Calculations on TlCa15YSi7O32 (space group Pm) with PBE0 yield an enthalpy of formation of -3.07 eV atom⁻¹.

Calculations on In1 Zr1 (space group Cmcm, #63) with DFT-PBEsol yield an enthalpy of formation of -0.30 eV atom⁻¹.

Calculations on Co1 Ru3 (space group P$\bar{6}$m2, #187) with DFT (r2SCAN) yield an enthalpy of formation of 0.11 eV atom⁻¹.

With r2SCAN+rVV10, we obtain for Br1 I1 In2 (space group Amm2, #38) an enthalpy of formation of -0.62 eV atom⁻¹.